an isolated pair of neutral Tc and Cd atoms, lowest electronic state found; scalar-relativistic r2SCAN; E(next) − E(lowest) for the electron configurations found at R = 0.4 Å 0.08 eV; E(next) − E(lowest) for the electron configurations found at R = 0.45 Å 0.53 eV; E(next) − E(lowest) for the electron configurations found at R = 0.5 Å 0.43 eV; E(next) − E(lowest) for the electron configurations found at R = 0.6 Å 0.59 eV; E(next) − E(lowest) for the electron configurations found at R = 0.7 Å 0.13 eV; E(next) − E(lowest) for the electron configurations found at R = 0.8 Å 0.13 eV
an isolated pair of neutral Sb and Cs atoms, lowest electronic state found; scalar-relativistic r2SCAN; E(next) − E(lowest) for the electron configurations found at R = 2.6 Å 0.10 eV; E(next) − E(lowest) for the electron configurations found at R = 2.8 Å 0.57 eV; E(next) − E(lowest) for the electron configurations found at R = 3 Å 0.24 eV